Simulation summary

| Formula | Symmetry | Case | Theory | Remark | Result |
|---|---|---|---|---|---|
| gaseous As(OH)2 | - | name: dihydroxoarsenic | ωB97X-D3(BJ) | - | length of the shortest bond between central As and ligand O 1.771 Å; maximum As–O distance (central atom to ligand) 1.795 Å; oxygen–arsenic–oxygen angle 95 deg |
| short-circuited W(110)/Hf0.5Zr0.5O2(001)/W(110) capacitor with a polar Pca2_1 film | - | 8 cation planes thick, ordered alloy, bcc W strained to fit the film, abrupt single-domain model, polarization counted from cubic fluorite, with Ti in place of all the outermost cations at its top interface, polarized away from the top interface | PBEsol on r2SCAN+rVV10 geometries | not checked against measurements | out-of-plane E-field in the film (negative if depolarizing) 0.7 MV/cm |
| O2(ads) → 2 O(ads) on mixed-terminated (Al/Co) CoAl(110) | - | - | RPBE//rev-vdW-DF2 | it probably has a faster way to split | transition-state energy relative to the adsorbed reactant 0.04 eV; transition-state energy relative to the gas-phase reactant -1.37 eV |
| Al-terminated NiAl(100) with one Ni atom 4.3 Å below the surface replaced by P | - | - | RPBE on rescaled rev-vdW-DF2 geometries | the same calculation in rev-vdW-DF2 missed its lab check on pure metals; the clean slab may be magnetic | formation energy of substitutional P on the Ni site relative to PH3(g) − 3/2 H2(g) and ferromagnetic Ni(s) 2.36 eV |
| Si-terminated NbSi2(10-12) with one Nb atom 3.3 Å below the surface replaced by Sn | - | - | r2SCAN+rVV10 on rescaled rev-vdW-DF2 geometries | the same calculation in rev-vdW-DF2 missed its lab check on pure metals; metastable, as a structure with a displaced host atom lies lower | ΔE_sub for host + α-Sn(s) → Sn-substituted host + Nb(s) 4.47 eV; energy of the impurity at this site relative to the same kind of site 4.1 Å deep (negative means more stable here) -0.44 eV |
| m-zirconium dioxide | - | vacancy–vacancy defect pair (V_O–V_O), in its lowest form at each charge | DD-r2SCAN | not checked against measurements | relaxation volume in charge state 0 -1.6 Å³; formation energy sensitivity to equibiaxial tensile strain in the (001) plane for the defect with charge 0, ∂E_form/∂ε -32 meV/%; slope of defect formation energy vs. axial tensile strain, uniaxial stress in the [100] direction, q = 0 -1 meV/% |
| c-silicon | - | Co at an interstitial site (Co_i), charge +1, spin 1, about Td symmetry, nucleus: Si with 4 Si at 2.35 to 2.36 Å, 4.52 Å from the atom with the most spin, mean of 12 alike | DD-PBE0 on HSE06 geometries | the isotropic part lacks core polarization | isotropic hyperfine interaction with the ²⁹Si nucleus -3.62 MHz; ²⁹Si anisotropic hyperfine parameter b (with A∥ = a + 2b) -0.74 MHz |
| Ir | Fm-3m | free-standing 3.11 nm thick (111) film, 14 atomic layers, with 7.8 H atoms/nm² adsorbed in an ordered layer on the top face, 300 K, current along [10-1] | PBEsol on rescaled r2SCAN geometries | not checked against measurements | conductance per unit width in the ballistic limit (Fermi energy shifted by -0.2 eV) 58.5 G₀/nm; conductance per unit width in the ballistic limit (Fermi energy shifted by -0.1 eV) 58.3 G₀/nm; conductance per unit width in the ballistic limit (Fermi energy shifted by +0.1 eV) 60.2 G₀/nm; conductance per unit width in the ballistic limit (Fermi energy shifted by +0.2 eV) 58.6 G₀/nm |
| the product complex of the gas-phase ligand exchange Al(CH3)2Cl + SiH2Cl2 → Al(CH3)Cl2 + SiH2ClCH3 | - | singlet | ωB97X-D3(BJ) | - | distance between the Si and C atoms that become bonded in the reaction 1.84 Å; bond order (Mayer) of the Si–C bond formed on going from reactants to products 1.17 |
| an adlayer of C6H6 on Ru/Si-terminated CsCl-type RuSi(110) | - | 0.97 nm² cell | rev-vdW-DF2 | not checked against measurements; at best metastable in rev-vdW-DF2; a forced packing, past saturation | mean energy of adsorption per adsorbed species at 3.1 nm⁻² (more negative = stronger binding, zero = unbound) 0.16 eV; mean energy of adsorption per adsorbed species at 4.1 nm⁻² (more negative = stronger binding, zero = unbound) 1.07 eV |
| single molybdenum adatom on Ru(0001) whose surface layer is a quarter Ag | - | - | GGA-PBEsol | not checked against measurements; the added element's arrangement is assumed | activation energy for adatom hopping along the easiest direction 2.204 eV; exchange-mechanism migration barrier of the adatom at the surface 2.227 eV |
| non-crystalline TiO2 with 4.1 surface OH groups per square nanometer | - | reaction O-H* + HfCl4 → O-HfCl3* + HCl at a full inhibitor layer of trimethoxy(propyl)silane (bound by Si(nPr)(OMe)3 + H* → SiC5H13O2* + CH4O; 2.0 per nm²), 1.46 nm² cell | HSE06-D3(BJ)//r2SCAN+rVV10 | not checked against measurements; from a constrained structure, not a true saddle; one patch of a glass that a learned potential made; the top may be a constrained point on the way into the layer | E_TS − E(separated reactants) -0.64 eV; inhibitor-induced shift in transition-state energy (inhibited minus uninhibited surface, each at its best site) 1.03 eV |
| solute Si(OH)F2-OH in liquid H2O | - | before any attack on the bond shown by the dash | B3LYP-D4/C-PCM | - | interatomic distance r(Si-O) for the bond to the departing group 1.606 Å |
| free-standing HfO2 slab (parent phase: polar orthorhombic Pca21, orientation: (111), cation layers: 5) | - | polar axis c, with 4 HF taken up on each face per 45 Å² cell | r2SCAN+rVV10 | not checked against measurements | mean bond length of F bound to 1 cation (at the polarization's negative face) 1.96 Å; mean Bader charge of F bound to 1 cation (at the polarization's negative face) -0.73 e; average bond length d_avg of F coordinated to 2 metal atoms at the surface with negative polarization charge 2.11 Å; mean QTAIM charge of F coordinated by 2 cations at the negative-polarization surface -0.75 e; average bond length d_avg of O coordinated to 3 metal atoms at the surface with negative polarization charge 2.09 Å; mean QTAIM charge of O coordinated by 3 cations at the negative-polarization surface -1.30 e |
| Ta/N co-doped o-Hf0.5Zr0.5O2 (nonpolar Pbcn, Ta on 3.12% of cation sites, N on 1.56% of anion sites) | - | stress-free, one quasi-random Zr16Hf15TaO63N cell | r2SCAN+rVV10 | - | mean net Bader charge of Ta 2.92 e; mean net Bader charge of Hf 2.74 e; mean net Bader charge of Zr 2.70 e; mean net Bader charge of O -1.36 e; mean net Bader charge of N -1.62 e |
| amorphous In-Ga oxide (In:Ga = 1:1) | - | O atom (bonded to 2 In and 1 Ga at 1.83 to 2.20 Å), defect-free, quenched sample 2 | HSE06 on r2SCAN geometries | such values missed their lab check; a learned potential made the glass | nuclear quadrupole coupling constant C_Q of ¹⁷O 5.00 MHz |